{"compound": "TaFeIr2", "space_group": "I-4m2", "method": "DFT-r2SCAN", "remark": "not the ground state", "frequency of the lowest Γ-point optical mode (negative values denote imaginary frequencies) [cm⁻¹]": 117.1}